First-principles data

FeIrO4 (space group I4_1md, No. 109) by r2SCANh → maximum on-site magnetic moment 3.89 μB, μ0M 0.00 T
RbPt4Sn12 (space group Im-3) by the Boltzmann equation for a metal (r2SCAN, scaled by Ziman's formula, with PBEsol's spin-orbit correction) → r2SCAN Ziman electron-phonon resistivity at 77 K, SOC-corrected where applicable 17.36 uOhm cm
BaAuGa (space group P213) by r²SCAN → theoretical bandgap energy 0.00 eV
Ag2GaTe3 (space group Cc, No. 9) by Boltzmann equation in r2SCAN+rVV10 → mean fractional phonon linewidth ⟨Γ/ω⟩ at T = 300 K from vdW-corrected r²SCAN 3.3 %